Simulation summary

When the band of the O-H stretch of hydrogen-bonded OH bonded to Si (the lower in wavenumber of 2 such; one mode per cell) at the reacting site after the step O-SiMe3* + SiH(NMe2)3 → O-SiH(NMe2)2* + SiMe3(NMe2) (earlier: SiMe3(NMe2) binds at O-H and loses NMe2 as HNMe2) on α-cristobalite SiO2(101) with 4.9 single silanols per nm² (1.6 nm² cell) is calculated with r²SCAN+rVV10 (remark: such values missed their lab check in r2SCAN+rVV10; the product may have lower forms), the harmonic vibrational frequency is 2756 1/cm and the harmonic band position after H → D exchange is 2026 1/cm.